First-principles data

Compound & Symmetry & System & Method & Remark & Result \\
\hline
Mg1 Se8 Zn7 & #216 & Zn-site Zr, chemically ordered alloy, 4b position with a first shell of 4 Se at a mean radius of 2.47 Å, each μ fixed at its elemental-phase value & r2SCAN with HSE06 band edges & not checked against measurements & formation energy for E$_F$ in the middle of the band gap -0.16 eV; defect charge state q (E$_F$ at midgap) 2 e \\
Cu & Fm-3m & cleavage through a sheet of Mn on Cu sites in the (111) plane, 9.04 Mn per nm² or 1 per 2 primitive cells of the plane, neutral cell, cut between atomic planes 2.06 Å apart & RPBE on rescaled r2SCAN geometries & the same calculation in r2SCAN missed its lab check & change in relaxed ideal work of fracture per Mn atom (energy at the new surface minus that in the bulk, negative if embrittling) 0.10 eV; relative change in relaxed W$_{sep}$ vs. the pure crystal 6.4 % \\
2H-aluminium nitride & - & pair made of a N vacancy and Al-site Si, charge +1, spin 1/2, about Cs symmetry, nucleus: Al with 4 N at 1.87 to 1.92 Å, 3.09 Å from the atom with the most spin, mean of 2 alike & DD-PBE0 on HSE06 geometries & - & quadrupole coupling constant C$_Q$(²⁷Al) 3.68 MHz; spin-up minus spin-down electron count in the atom's Voronoi cell 0.007 electrons \\
isolated slab with 6 metal-atom layers built from bulk P42/nmc Hf$_{0.5}$Zr$_{0.5}$O$_2$ in the (101) orientation & - & indexed on a 3.6 × 3.6 × 5.2 Å cell, Hf and Zr in alternate planes, bare, doped with 2 N for O and 1 O vacancy per 45 Å² cell, dopants in the middle layers & r2SCAN+rVV10 & not checked against measurements; the doped film is only metastable; includes a rearrangement of a face & unsigned change in vacuum-level step relative to the undoped film 0.30 eV \\
rearranged form of fluorinated monoclinic HfO2(-111), with F, then modified (O replaced by 2 F: 1.5 per nm²) & - & recoil ejection of HfF5 from the surface, E$_{kick}$ = 13.84 eV away from the surface along its normal, on HfF$_5$ as a whole incl. bridging ligands, single run, 2 Hf-O, 1 Hf-F and 5 F-Hf anchoring bonds, Hf 3.77 Å below the topmost atom, 1.31 nm² cell, 0 K, fragment tracked as kicked atoms with attached ligands, dissociated ones removed & r2SCAN molecular dynamics & may be off, as the trajectory didn't conserve energy well & sphere-integrated spin magnetization of the escaping fragment at 166.11 fs 0.00 Bohr magnetons; sphere-integrated spin magnetization of the escaping fragment at 195.79 fs 0.00 Bohr magnetons; sphere-integrated spin magnetization of the escaping fragment at 231.21 fs 0.00 Bohr magnetons; sphere-integrated spin magnetization of the escaping fragment at 278.42 fs 0.00 Bohr magnetons; sphere-integrated spin magnetization of the escaping fragment at 327.51 fs 0.00 Bohr magnetons \\
zinc-blende gallium(III) antimonide & #216 & Ga-on-Sb antisite, net charge -2 e & DFT-r2SCAN & - & net atomic charge from Bader analysis for one Ga atom 0.0 Å from the center of the defect 0.02 e; Ga Bader charge averaged over 4 atoms located 2.4 Å from the center of the defect 0.22 e; Sb Bader charge averaged over 11 atoms located 4.3 Å from the center of the defect -0.33 e \\
F-43m InSb containing 9.0×10²⁰ cm⁻³ of C_Sb defects (6.25% of Sb sites) & - & neutral dopant repeated periodically, cell clamped at the dopant-free r2SCAN+rVV10 lattice, SO coupling ignored & LAK on r2SCAN geometries & the same calculation in HSE06 missed its lab check & optical bandgap increase with E$_F$ lowered rigidly in the undoped host bands to give the same hole count 0.600 eV; optical m* (undoped host, RBA, same hole density p) 0.405 m_0; ħω_p (unscreened, undoped host in the RBA, equal hole density) 1.75 eV \\
gaseous PH(OMe) & - & name: hydrido(methoxo)phosphorus & binary-encounter-Bethe (BEB) theory on G0W0 levels//ωB97X-D3(BJ) & not checked against measurements & total electron impact ionisation cross-section at 70 eV 8.70 Å²; total electron impact ionisation cross-section at 100 eV 8.44 Å²; total electron impact ionisation cross-section at 200 eV 6.67 Å²; total electron impact ionisation cross-section at 500 eV 3.90 Å²; total electron impact ionisation cross-section at 1000 eV 2.36 Å² \\
second intermediate in the aqueous cleavage of the Si-O bond of Si(OH)F2-OH by HF with H3PO4 & - & 3 further explicit waters, etchant at 1 mol/L, its parts already together, associative path; at this point: adduct & ωB97M-V/SMD//B3LYP-D4 & - & Wiberg index of the scissile Si–O bond to the leaving group 0.45; net atomic charge of the silicon centre from intrinsic atomic orbitals 2.04 e; IAO charge on the leaving O -0.72 e \\
Ru(chd)(CO)3 adsorbed on Ru/Si-terminated CsCl-type RuSi(110) & - & chd: 1,3-cyclohexadiene & RPBE//rev-vdW-DF2 & the same calculation in rev-vdW-DF2 missed its lab check & chemisorption or physisorption energy (negative if bound) 0.10 eV \\
MFM capacitor at V = 0 (film: Pca21 ZrO$_2$ (001), both electrodes: WN (0001) with N termination) & - & sharp-interface monodomain model, 8 cation planes, WN (NiAs prototype) strained to the film's in-plane cell, cubic fluorite reference for P & PBEsol in Quantum ESPRESSO on r2SCAN+rVV10 geometries & not checked against measurements; the electrode is strained by up to 6.8%; an electrode reconstructed & out-of-plane internal field E$_{int}$ in the film (positive if parallel to the polarization) 11.5 MV/cm \\
elemental silicon-I & - & pair made of a substitutional N atom and a substitutional C atom, net magnetization 1 μB (q = 0), 0 μB (q = -1) & HSE06 + one-dimensional multiphonon theory & other routes probably dominate; such values missed their lab check badly, and real capture can be far faster & electron trapping cross-section at 300 K, direct multiphonon mechanism, trap charge 0 before capture 8.2e-19 cm²; electron trapping cross-section at 150 K, direct multiphonon mechanism, trap charge 0 before capture 1.7e-19 cm²; electron trapping cross-section at 450 K, direct multiphonon mechanism, trap charge 0 before capture 3.6e-18 cm²; direct multiphonon rate coefficient for electron capture at T = 300 K into the defect with initial charge q = 0 1.7e-11 cm³/s; E$_σ$ for electron capture near 300 K, initial charge state q = 0 0.08 eV \\
α-cristobalite SiO2(101) with 4.9 single silanols per nm² & - & band of the Si-O stretch of OH bonded to Si and Sn (one mode per cell) at the reacting site after the step Sn-O-H* + HfCl4 → Sn-O-HfCl3* + HCl (earlier: SnCl4 binds at O-H and loses Cl as HCl, then H2O replaces the grafted group's Cl with OH, releasing HCl (three times)), 1.6 nm² cell & DFT-PBEsol & the product may have lower forms & mean length of the bonds involved in the stretch 1.696 Å \\
alpha-gallium(III) nitride & - & pair made of the F interstitial and Ga-site Cd, most stable configuration of each charge state & DFT-HSE06 & the spin is unsure; not checked against measurements & P$_{min}$ (q = 0), lowest principal value of the elastic dipole tensor P$_{ij}$ (P > 0 for expansion) 19.5 eV; intermediate principal elastic dipole component, charge 0 (sign convention: positive = expansive) 20.7 eV; largest eigenvalue of the defect force-dipole tensor at charge 0 (positive when the defect expands the lattice) 31.6 eV \\
amorphous InGaO_x (In/Ga = 3/1) & - & In atom (bonded to 6 O at 2.07 to 2.39 Å), pristine structure from quench run 8 & r2SCAN with semicore states & such values missed their lab check, which had only other elements; a learned potential made the glass & ¹¹⁵In quadrupolar coupling constant C_Q 308 MHz \\
pristine molybdenum (110) substrate & - & C atom (bonded to 3 H and Zn) of intact adsorbed ZnMe2, at a coverage of 0.89/nm² & RPBE ΔSCF on r2SCAN+rVV10 geometries & its lab check passed, but had no case like this; at best metastable, as a reacted form is lower & C 1s binding energy (referenced to the Fermi level, calibrated to one measured line) 283.34 eV \\
Al-segregated Ru(0001)/TaN(0001) coincidence interface, with TaN in the WC prototype and N-terminated & - & area per solute 1.01 nm², supercell with 16:13 surface cells, rotation angle 13.9°, in-plane strains in TaN of 2.2% and 2.2% & DFT-PBEsol & not checked against measurements; an idealized interface, with no sites tried inside the TaN & solute binding energy at the most stable site relative to a substitutional site in bulk Ru, negative if bound -1.04 eV \\
amorphous InGaZnO$_4$ with 6.9 OH/nm² & - & band of the Si-H stretch of SiH3 bonded to O (the 3rd highest in wavenumber of 3 such; one mode per cell) at the reacting site after the step O-H* + SiH3(NiPr2) → O-SiH3* + HNiPr2, A$_{cell}$ = 1.2 nm² & r2SCAN+rVV10 & not checked against measurements; one small patch, and a learned potential made the glass; the product may have lower forms & infrared intensity per cell for polarization perpendicular to the surface 1.9 km/mol \\
formation of [TaO(C$_2$H$_3$O$_2$)$_2$(OH)$_2$(H$_2$O)]⁻ and H$_2$O from [Ta(C$_2$H$_3$O$_2$)(OH)$_5$]⁻ and C$_2$H$_4$O$_2$ in aqueous media & - & ligand, in any protonation state: acetate & r2SCAN-D4/SMD//B3LYP-D4 with 12 explicit outer waters & not checked against measurements, and ωB97M-V/SMD's mean absolute error on binding constants is 2.5 log units & log_10 K (25 °C) 1.4 \\
gaseous Sn(dmae)2 & - & name: bis(2-dimethylaminoethoxo)tin & r2SCAN-D4//ωB97X-D3(BJ) & not checked against measurements; the ion is at best metastable & AEA with rearrangement upon electron attachment -0.22 eV; vertical detachment energy (VDE) of the structurally rearranged anion 1.36 eV \\
α-AlF3(01-12) at its sixfold site & - & reaction Al(en)* + 3 F* → Al vacancy + AlF3(en)(g) (en = ethylenediamine) at a top Al atom (originally bonded to 6 F), 1.92 nm² cell & r2SCAN+rVV10 & not checked against measurements & energy required for desorption of the etch product 7.57 eV \\
Ti(N(CH3)2)2Cl2 adsorbed on Si-terminated C54-TiSi2(111) precovered with 13.9 H per nm² & - & lateral cell area: 1.36 nm² & optB88-vdW//rev-vdW-DF2 & the same calculation in rev-vdW-DF2 missed its lab check on clean surfaces; the surface itself rearranges; may include a further rebuilding of the surface; it binds differently on the clean surface & adsorption energy relative to that on the clean surface (positive = destabilized) 0.96 eV \\
amorphous In-Zn oxide (In:Zn = 2:1) & - & In atom (neighbours O at 2.06, 2.11, 2.19 and 2.33 Å; nearest metal In at 3.26 Å; 1.96 Å from the defect) with the most spin in its sphere at an O vacancy with one H 3.3 Å away (charge 0; as H on metal; the missing O was bonded to 1 In and 2 Zn; the metals nearest to the vacant site are In at 2.0 Å, In at 2.0 Å, In at 2.6 Å, In at 2.7 Å and In at 3.8 Å) & LAK on r2SCAN geometries & not checked against measurements; a learned potential made the glass; it may ionize in a larger cell; the isotropic part lacks core polarization; this form is never the stable one in HSE06 & Fermi contact term for ¹¹⁵In 1752 MHz; principal value of A(¹¹⁵In) with the smallest magnitude 1682 MHz; ¹¹⁵In A-tensor principal value (middle by absolute value) 1686 MHz; A$_{max}$(¹¹⁵In) (hyperfine principal value of largest magnitude) 1887 MHz \\
rutile stannic oxide & #136 & O vacancy, net magnetization 0 μB (q = +2), 1 μB (q = +1) & HSE06 + one-dimensional multiphonon theory & from an extrapolated curve; near or past the s-wave limit, so it only shows fast capture; such values missed their lab check badly, and real capture can be far faster & electron trapping cross-section at 300 K, direct multiphonon mechanism, trap charge +2 before capture 2.8e-12 cm²; electron trapping cross-section at 150 K, direct multiphonon mechanism, trap charge +2 before capture 5.1e-12 cm²; electron trapping cross-section at 450 K, direct multiphonon mechanism, trap charge +2 before capture 1.9e-12 cm²; direct multiphonon rate coefficient for electron capture at T = 300 K into the defect with initial charge q = +2 6.8e-05 cm³/s; E$_σ$ for electron capture near 300 K, initial charge state q = +2 -0.02 eV \\
α-Al$_2$O$_3$(0001) slab with a fluorinated surface holding 15.3 F per nm² & - & reaction Al(PEt3)2* + 3 F* → Al vacancy + AlF3(PEt3)2(g) at a top Al atom (originally bonded to 3 O and 3 F), A = 1.37 nm² per surface cell & r2SCAN+rVV10 & not checked against measurements; a state may be metastable & energy required for desorption of the etch product 2.90 eV \\
w-Al$_{0.86}$Sc$_{0.14}$N(0001) capacitor (Rh(111) electrodes, shorted, V = 0) & - & single-domain film of 8 cation layers, minority cations ordered in zigzag chains, sharp interfaces, fcc Rh electrodes strained to the film lattice & RPBE on r2SCAN+rVV10 geometries & not checked against measurements & out-of-plane internal field E$_{int}$ in the film (positive if parallel to the polarization) 0.6 MV/cm \\
bare hexagonal La$_2$O$_3$(0001) & - & etch step CH3F(g) → CH3 (on 1 O) + F (on 3 La), with the surface's La-O formed (CH3F breaking its C-F bond), 1.20 nm² slab model & HSE06-D3(BJ)//r2SCAN+rVV10 & - & calculated initial thin-slab band gap including surface states 5.38 eV; vacuum-referenced highest occupied eigenvalue of the slab prior to the step -6.45 eV; position of the slab's lowest empty level prior to reaction, with the vacuum level set to zero -1.07 eV; calculated thin-slab energy gap at the reaction saddle point, taking surface states into account 3.26 eV; calculated electronic band gap of the product-adsorbed thin slab, with surface states included 5.08 eV \\
W(110), with half a layer of O in threefold hollows (2×1) & - & recoil ejection of O from the surface, kick 25° from the outward normal at a random open azimuth to the O atom, which has 3 O-W bonds to the surface and is outermost, 1.13 nm² cell at 0 K & DFT-r2SCAN & - & mean length of its O-W bonds to the surface before the kick 2.05 Å; net Bader charge of the kicked oxygen atom prior to recoil -1.04 e; average QTAIM charge of the W atoms directly bonded to it before the impulse 0.51 e \\
Si$_{0.5}$Ge$_{0.5}$(100) bearing OH at the Si end and H at the Ge end of each dimer, zigzagging along the dimer row & - & gain peak (mostly the symmetric C-H stretch of CH3 bonded to N; the higher in wavenumber of 2 such) in the infrared difference spectrum (after less before, reacting groups only, field normal to the surface, 20 cm-1 line width) of the step O-H* + Hf(NMe2)4 → O-Hf(NMe2)3* + HNMe2, A$_{cell}$ = 1.2 nm² & r2SCAN+rVV10 & one random arrangement of the alloy; the product may have lower forms & wave number (harmonic) 2936 cm⁻¹ \\
polar orthorhombic (Pca21) Hf$_{0.25}$Zr$_{0.75}$O$_2$ with Si on 6.25% of the cation sites & - & stress-free, Zr$_{23}$Hf$_7$Si$_2$O$_{64}$ SQS supercell, one configuration & DFT-HSE06 & not checked against measurements; the polar phase is strongly distorted; a more distorted form of the stress-free polar phase is lower & orientationally averaged ε$_∞$ 4.53 \\
clean AlSb(110) surface & - & reaction Al(CH3)3(g) → Al(CH3)2* + CH3* (dissociative adsorption; Al(CH3)2 goes to the Sb atom and CH3 to the Al atom) at two bonded surface atoms (bare Al and bare Sb), lateral cell area of 1.61 nm² & RPBE//r2SCAN+rVV10 & not checked against measurements & adsorption energy before reaction (negative if bound) -0.16 eV; reaction energy ΔE, separated reactants → product -0.29 eV \\
gas-phase dissociative electron attachment e⁻ + BCl2(iPr-amd) → BCl(iPr-amd)⁻ + Cl & - & iPr-amd: N,N'-diisopropylacetamidinato & ωB97M-V//ωB97X-D3(BJ) & not checked against measurements & thermodynamic threshold energy at 0 K 3.93 eV \\